DFT results

the transition state of the gas-phase ligand exchange Al(N(CH3)2)3 + Si2H6 → AlH(N(CH3)2)2 + CH3N(CH3)SiH2SiH3 (singlet pathway) was studied in ωB97X-D3(BJ), where its breaking Al–N bond length equals 1.85 angstrom, its MBO(Al–N) for the breaking bond equals 0.80, its breaking Si–H bond length equals 1.56 angstrom, its MBO(Si–H) for the breaking bond equals 0.62, its r(Al–H) for the bond being formed equals 1.86 angstrom and its Mayer bond order (MBO) of the Al–H bond being formed equals 0.35. Within B3LYP-D4/C-PCM, the second transition state in the aqueous cleavage of the Al-N bond of AlCl2(H2O)-NH2 (a cluster model of AlN) by HCl (3 further explicit waters, etchant at 1 mol/L, its parts already together, a path on which the metal first binds the new group; at this point: Al-N breaks and H transfer) is found to have a r(Al–N_leaving) of 2.869 angstrom and an imaginary frequency magnitude of 185 cm-1.